Calculated properties

MS-B86bl run on Sc2GaCu3O6 [C2/m] finished: me* = 0.68 m_0
GGA-PBEsol run on orthorhombic Cd5SSe3Te [Imm2, no. 44] finished: me* = 0.05 m_0
mBJ run on trigonal cesium sodium iridium chloride (Cs2NaIrCl6) [P-3m1, no. 164] (remark: doubtful) finished: me* = 2.53 m_0
LMBJ run on rhombohedral bismuth indium sulfide (BiInS2) [R3m, no. 160] finished: me* = 0.29 m_0
DFT-LDA run on monoclinic Si2SeO3 [C2, no. 5] finished: me* = 0.65 m_0
r2SCAN+SOC run on trigonal KCu3SSe [P3m1, no. 156] finished: me* = 0.38 m_0
SCAN+rVV10 run on cubic cesium rubidium arsenide (CsRb2As) [Fm-3m, no. 225] finished: me* = 0.17 m_0
GGA-PBEsol run on trigonal molybdenum cadmium indium fluoride (MoCdInF6) [P312, no. 149] finished: me* = 0.69 m_0
PBEsol+D3(BJ)+SOC run on tetragonal Ga2AlPAs2 [I-4m2, no. 119] finished: me* = 0.08 m_0
SG4 run on orthorhombic Sn2OFI [Cmme, no. 67] (remark: doubtful) finished: me* = 0.34 m_0
GGA-PBEsol run on hexagonal lithium calcium phosphide (LiCaP) [P63/mmc, no. 194] finished: me* = 0.49 m_0
BEEF-vdW run on KGaS3 [Cmc21] finished: me* = 0.49 m_0